First-principles data

Ta<sub>8</sub>Zn (I4/mmm), (110) face, 13.6 Å thick film; HSE06 hybrid DFT; DOS near E<sub>F</sub> (about ±0.2 eV): 0.754 states/eV per atom
NbSnSe<sub>4</sub> (C2/m), 2D form, 2-layer stack; optB88-vdW; DOS near E<sub>F</sub> (about ±0.2 eV): 0.447 states/eV per atom
Y<sub>2</sub>PtAg (P4/mmm); DFT (PBEsol) (remark: doubtful); DOS near E<sub>F</sub> (about ±0.2 eV): 0.672 states/eV per atom
HfTiV<sub>2</sub>N<sub>4</sub> (R3m); MGGAC; DOS near E<sub>F</sub> (about ±0.2 eV): 0.564 states/eV per atom
RuCoNi (C2/m), (100) surface, 5.2 Å film; SOGGA; DOS near E<sub>F</sub> (about ±0.2 eV): 1.819 states/eV per atom; degree of spin polarisation around E<sub>F</sub>: 3.73 %; maximum site-projected spin moment: 1.537 μ_B
Ir2CoGe4 (C2/m), (001) surface, 11.1 Å film; r2SCAN+rVV10; DOS near E<sub>F</sub> (about ±0.2 eV): 0.470 states/eV per atom
Fe<sub>2</sub>Co (P-6m2), (11-20) face, 4.9 Å thick film; HSEsol; DOS near E<sub>F</sub> (about ±0.2 eV): 0.226 states/eV per atom; degree of spin polarisation around E<sub>F</sub>: -25.61 %; maximum site-projected spin moment: 3.299 μ_B
Ti<sub>3</sub>Se (I-4), (110) face, 14.2 Å thick film; r2SCAN meta-GGA; DOS near E<sub>F</sub> (about ±0.2 eV): 0.926 states/eV per atom
Pd<sub>4</sub>Au<sub>2</sub>Cu<sub>5</sub> (C2/m), (100) face, 6.4 Å thick film; HSE06 hybrid DFT (remark: doubtful); DOS near E<sub>F</sub> (about ±0.2 eV): 0.245 states/eV per atom
V<sub>2</sub>MoAu (P4/nmm); HSE06 hybrid DFT; DOS near E<sub>F</sub> (about ±0.2 eV): 0.560 states/eV per atom
ScAlGe (P4/nmm), (100) face, 3.9 Å thick film; HSE06 hybrid DFT; DOS near E<sub>F</sub> (about ±0.2 eV): 0.613 states/eV per atom
ZrNbTe<sub>4</sub> (C2/m), 2D form, 2-layer stack; HSE06+D3(BJ); DOS near E<sub>F</sub> (about ±0.2 eV): 0.451 states/eV per atom
WIr5Al4 (P4/mmm), (110) surface, 6.2 Å film; r2SCAN meta-GGA; DOS near E<sub>F</sub> (about ±0.2 eV): 0.591 states/eV per atom
HfMnIr<sub>2</sub> (Fm-3m), (110) face, 6.7 Å thick film; HSE06 hybrid DFT; DOS near E<sub>F</sub> (about ±0.2 eV): 0.343 states/eV per atom; degree of spin polarisation around E<sub>F</sub>: -27.88 %; maximum site-projected spin moment: 4.487 μ_B
Ti3V2C5, (010) film, about 8 Å thick, with Cr for the outermost Ti; DFT (PBEsol); DOS near E<sub>F</sub> (about ±0.2 eV): 0.643 states/eV per atom; degree of spin polarisation around E<sub>F</sub>: 1.02 %
Ta<sub>2</sub>Co<sub>3</sub>Sn, (10-10)-oriented film, thickness: approx. 13 Å, indexing: ordered cell; vdW-DF3-opt2; DOS near E<sub>F</sub> (about ±0.2 eV): 1.282 states/eV per atom
RuNiCuAl<sub>2</sub> (I4mm), (100) face, 8.9 Å thick film; HSE06 hybrid DFT; DOS near E<sub>F</sub> (about ±0.2 eV): 0.279 states/eV per atom
FePd2Cu (I4/mmm), (100) surface, 7.8 Å film; r2SCAN meta-GGA; DOS near E<sub>F</sub> (about ±0.2 eV): 0.657 states/eV per atom; degree of spin polarisation around E<sub>F</sub>: -58.51 %; maximum site-projected spin moment: 3.502 μ_B
Cu<sub>7</sub>Zn<sub>2</sub> (P-62m), (10-10) face, 12.0 Å thick film; DFT (PBEsol); DOS near E<sub>F</sub> (about ±0.2 eV): 0.361 states/eV per atom
Ca<sub>2</sub>MgIn<sub>6</sub> (P-3m1), (11-20) face, 9.6 Å thick film; r2SCAN+SOC; DOS near E<sub>F</sub> (about ±0.2 eV): 0.513 states/eV per atom
Sc<sub>2</sub>HfIn<sub>3</sub> (P4/mmm), (101) face, 9.2 Å thick film; HSE12s; DOS near E<sub>F</sub> (about ±0.2 eV): 0.661 states/eV per atom
Fe<sub>3</sub>Co<sub>2</sub> (I4/mmm), (001) face, 14.1 Å thick film; BEEF-vdW; DOS near E<sub>F</sub> (about ±0.2 eV): 0.872 states/eV per atom; degree of spin polarisation around E<sub>F</sub>: -68.29 %; maximum site-projected spin moment: 2.911 μ_B
Co6BSn2 (Fm-3m), (111) surface, 17.2 Å film; r2SCAN meta-GGA (remark: doubtful); DOS near E<sub>F</sub> (about ±0.2 eV): 0.447 states/eV per atom; degree of spin polarisation around E<sub>F</sub>: -18.54 %; maximum site-projected spin moment: 1.666 μ_B
Ti4RuCoCu2 (P4mm); r2SCAN meta-GGA; DOS near E<sub>F</sub> (about ±0.2 eV): 0.715 states/eV per atom; degree of spin polarisation around E<sub>F</sub>: -0.45 %; maximum site-projected spin moment: 1.646 μ_B